Simulation summary

## monoclinic strontium aluminum tantalate [C2/m], Si_Al, 1 in 4
PBEsol results
substitution energy: 2.8 eV